Formula	Space group	Case	Method	Remark	Result
As$_{2}$SeS$_{2}$	No. 14	F$_{\mathrm{Se}}$ defect	DD-RSH-CAM	-	transition level above valence band (+1/0) 1.20 eV; transition level below conduction band (+1/0) 0.75 eV; transition level above valence band (0/-1) 1.51 eV; transition level below conduction band (0/-1) 0.45 eV
MnSnVF6	P-31c	(10-10) surface, ending in Mn (out of MnV) over half a plane of F, half a plane of F, V (out of MnV) and Sn2F4, from the bulk band edges	r2SCAN+U	-	ionization energy 4.46 eV
AlSr$_{3}$N$_{3}$	No. 14	(100) surface plane, top layer 2 Sr, then N, from the bulk band edges	HSE06	The ionisation energy lies outside the usual range, so it may be wrong	electron affinity -0.92 eV
RbH$_{2}$PO$_{2}$	No. 62	(100) surface plane, top layer H, then RbPO$_{2}$, from the bulk band edges	HSE06	-	ionization energy 6.82 eV
Zr$_{0.25}$Fe$_{0.75}$Pt$_{3}$	No. 221	chemically disordered alloy	r²SCAN	-	mixing energy 5.9 meV/atom; interaction parameter 0.126 eV per shared site; density 17.89 g/cm³; volume above Vegard's law 0.3 %
pyrite-type MgSe$_{2}$	-	S$_{\mathrm{Se}}$ defect, at the chemical potential limit most favorable to the defect	r2SCAN with HSE06 band edges	-	formation energy with Fermi level in mid gap 0.30 eV
Co$_{4}$La$_{2}$Ba$_{2}$O$_{11}$	No. 47	-	r²SCAN	-	volume 12.7 Å³/atom
CaCu3Ru4O12	Im-3	-	r²SCAN	-	energy of formation -1.28 eV/atom